Calculated properties

Calculations on Be$_{2}$GeIn$_{4}$N$_{8}$Si [Amm2] with AM05 (remark: doubtful: it includes the strain energy of another functional's geometry) yield an energy of mixing from BeIn2SiN4 and BeIn2GeN4 in the I-42m structure of 2.866 meV/atom.